Simulation summary

Formula; Case; Theory; Remark; Result
2H-WS₂ (space group P63/mmc) with Ta replacing 3.12% of the W atoms (5.7×10²⁰ cm⁻³); layered bulk, neutral dopants in a periodic supercell, undoped r2SCAN+rVV10 lattice parameters, without SOC; TASK on r²SCAN+rVV10 geometries; not checked against measurements; "shift of the valence band edge on doping (aligned at the host's cores) 0.074 eV; spectral weight kept by the valence band edge 97 %; share of the valence band edge on Ta 2.8 %; shift of the conduction band edge on doping (aligned at the host's cores) 0.027 eV; spectral weight kept by the conduction band edge 97 %; share of the conduction band edge on Ta 0.4 %"
Si3Ge (P-4m2) with As on 2.08% of the Si sites (7.5×10²⁰ cm⁻³); ordered alloy, periodic array of neutral dopants, site beside 2 Si and 2 Ge, at the undoped r2SCAN lattice, site symmetry mm2, no spin-orbit coupling; HSE06 on r²SCAN geometries; "not checked against measurements; another form is close in energy, and other methods may prefer it"; "shift of the valence band edge on doping (aligned at the host's cores) -0.050 eV; spectral weight kept by the valence band edge 99 %; share of the valence band edge on As 1.6 %; shift of the conduction band edge on doping (aligned at the host's cores) -0.065 eV; spectral weight kept by the conduction band edge 99 %; share of the conduction band edge on As 1.9 %"
2H-MoSe₂ (space group P63/mmc) with P replacing 2.08% of the Se atoms (6.7×10²⁰ cm⁻³); layered bulk, neutral dopants in a periodic supercell, undoped r2SCAN+rVV10 lattice parameters, without SOC; r²SCAN on r²SCAN+rVV10 geometries; not checked against measurements; "shift of the valence band edge on doping (aligned at the host's cores) 0.122 eV; spectral weight kept by the valence band edge 86 %; share of the valence band edge on P 5.9 %; shift of the conduction band edge on doping (aligned at the host's cores) 0.032 eV; spectral weight kept by the conduction band edge 98 %; share of the conduction band edge on P 0.2 %"
Ge (Fd-3m) with B on 1.56% of the Ge sites (6.8×10²⁰ cm⁻³); periodic array of neutral dopants, at the undoped r2SCAN lattice, no spin-orbit coupling, conduction band edge taken at L; LAK on r²SCAN geometries; not checked against measurements; "shift of the valence band edge on doping (aligned at the host's cores) 0.057 eV; spectral weight kept by the valence band edge 99 %; share of the valence band edge on B 1.3 %; shift of the conduction band edge on doping (aligned at the host's cores) 0.023 eV; spectral weight kept by the conduction band edge 99 %; share of the conduction band edge on B 1.0 %"
Si3Ge (P-4m2) with Sb on 12.5% of the Ge sites (1.5×10²¹ cm⁻³); ordered alloy, periodic array of neutral dopants, at the undoped r2SCAN lattice, no spin-orbit coupling; TASK on r²SCAN geometries; not checked against measurements; "shift of the valence band edge on doping (aligned at the host's cores) -0.088 eV; spectral weight kept by the valence band edge 99 %; share of the valence band edge on Sb 5.6 %; shift of the conduction band edge on doping (aligned at the host's cores) -0.271 eV; spectral weight kept by the conduction band edge 94 %; share of the conduction band edge on Sb 9.9 %"
bulk SiGe (F-43m) in which Ga substitutes for 6.25% of the Ge (N_Ga = 1.5×10²¹ cm⁻³); long-range-ordered alloy, regularly spaced neutral dopants, constrained to the pristine r2SCAN cell, no SO coupling; DFT-r2SCAN; not checked against measurements; "shift of the valence band edge on doping (aligned at the host's cores) 0.177 eV; spectral weight kept by the valence band edge 96 %; share of the valence band edge on Ga 6.0 %; shift of the conduction band edge on doping (aligned at the host's cores) 0.105 eV; spectral weight kept by the conduction band edge 99 %; share of the conduction band edge on Ga 2.4 %"
heavily In-doped Si₃Ge (P-4m2) with 0.694% substitution on the Si sublattice (2.5×10²⁰ cm⁻³); ordered alloy, periodic array of neutral dopants, site beside 2 Si and 2 Ge, at the undoped r2SCAN lattice, site symmetry mm2, no spin-orbit coupling; LAK on r²SCAN geometries; "not checked against measurements; another form is close in energy, and other methods may prefer it"; "shift of the valence band edge on doping (aligned at the host's cores) 0.114 eV; spectral weight kept by the valence band edge 75 %; share of the valence band edge on In 5.9 %; shift of the conduction band edge on doping (aligned at the host's cores) 0.016 eV; spectral weight kept by the conduction band edge 99 %; share of the conduction band edge on In 0.4 %"
Hf-substituted R3m InGaZnO₄ (Ga-site fraction 6.25%, dopant density 7.7×10²⁰ cm⁻³); crystal with separate Ga and Zn layers, neutral dopants in a periodic supercell, undoped r2SCAN lattice parameters, without SOC; TASK on r²SCAN geometries; not checked against measurements; "shift of the valence band edge on doping (aligned at the host's cores) -0.030 eV; spectral weight kept by the valence band edge 96 %; share of the valence band edge on Hf 0.1 %; shift of the conduction band edge on doping (aligned at the host's cores) -0.006 eV; spectral weight kept by the conduction band edge 99 %; share of the conduction band edge on Hf 0.7 %"
thallium-doped R3m InGaZnO₄ with a dopant concentration of 1.4×10²¹ cm⁻³ (11.1% of the indium sites); crystal with separate Ga and Zn layers, neutral dopants in a periodic supercell, undoped r2SCAN lattice parameters, without SOC; HSE06 on r²SCAN geometries; not checked against measurements; "shift of the valence band edge on doping (aligned at the host's cores) 0.011 eV; spectral weight kept by the valence band edge 98 %; share of the valence band edge on Tl 0.4 %; shift of the conduction band edge on doping (aligned at the host's cores) -0.128 eV; spectral weight kept by the conduction band edge 98 %; share of the conduction band edge on Tl 8.2 %"
SnO2 (P42/mnm) with Ti on 3.12% of the Sn sites (8.6×10²⁰ cm⁻³); periodic array of neutral dopants, at the undoped r2SCAN lattice, no spin-orbit coupling; DFT-r2SCAN; not checked against measurements; "shift of the valence band edge on doping (aligned at the host's cores) 0.026 eV; spectral weight kept by the valence band edge 99 %; share of the valence band edge on Ti 0.0 %; shift of the conduction band edge on doping (aligned at the host's cores) 0.108 eV; spectral weight kept by the conduction band edge 96 %; share of the conduction band edge on Ti 0.6 %"
Si3Ge (P-4m2) with N on 6.25% of the Ge sites (7.5×10²⁰ cm⁻³); ordered alloy, periodic array of neutral dopants, at the undoped r2SCAN lattice, site symmetry m, no spin-orbit coupling; LAK on r²SCAN geometries; "not checked against measurements; another form is close in energy, and other methods may prefer it"; "shift of the valence band edge on doping (aligned at the host's cores) -0.048 eV; spectral weight kept by the valence band edge 88 %; share of the valence band edge on N 2.0 %; spin splitting of the valence band edge (minority minus majority) -0.019 eV; shift of the conduction band edge on doping (aligned at the host's cores) -0.023 eV; spectral weight kept by the conduction band edge 69 %"
SiGe (F-43m) with Sn on 1.56% of the Ge sites (3.7×10²⁰ cm⁻³); ordered alloy, periodic array of neutral dopants, at the undoped r2SCAN lattice, no spin-orbit coupling; HSE06 on r²SCAN geometries; not checked against measurements; "shift of the valence band edge on doping (aligned at the host's cores) 0.013 eV; spectral weight kept by the valence band edge 99 %; share of the valence band edge on Sn 1.7 %; shift of the conduction band edge on doping (aligned at the host's cores) 0.001 eV; spectral weight kept by the conduction band edge 100 %; share of the conduction band edge on Sn 0.9 %"